First-principles data

When MoPt2-type VPt2 (space group Immm) is calculated with r2SCAN, the N(E) within ~0.4 eV of E$_F$ is 0.672 states/eV per atom, the G$_H$ is 122.4 GPa, the Young's modulus (Voigt–Reuss–Hill average) is 319.0 GPa, the Poisson's ratio ν$_H$ in the Hill approximation is 0.303, the longitudinal acoustic velocity (polycrystalline average) is 5.053 km/s and the v$_t$ (polycrystal) is 2.687 km/s.